Computed values

Crystal & Symmetry & Case & Functional & Result \\
\hline
CsCl-type IrGa & Pm-3m & - & r2SCAN, harmonic & min. optical phonon freq. at Γ (DFT-r2SCAN, neg. if imag.) 176 cm^-1; r2SCAN maximum zone-center phonon frequency without the nonanalytic correction 176 cm^-1; lowest r2SCAN phonon frequency at zone-boundary points q = G/2 (negative if imaginary) 80 cm^-1; frequency of the most unstable phonon mode from r2SCAN (negative, or 0 if all modes are stable) 0 cm^-1; maximum phonon frequency (r2SCAN) 255 cm^-1; r²SCAN mean phonon frequency 149 cm^-1 \\
Ba$_3$Ca$_4$H$_{12}$Cl$_2$ & P-6 & - & r2SCAN & ΔH$_f$ -0.95 eV atom⁻¹ \\
MoTeO$_6$ & R-3 & neutral O vacancy (VO), O-rich limit & r2SCAN & formation energy 1.38 eV \\
YWSi & P4/nmm & - & r2SCAN & ΔH$_f$ -0.49 eV atom⁻¹ \\